Calculations on substitutional N on the O site in orthorhombic ordered GaAl2O5 (Pnnm, #58) with the study of a defect (r2SCAN, against HSE06's band edges) yield an energy of formation of the defect with the Fermi energy at the gap centre, in the growth limit that favours it of 3.18 eV.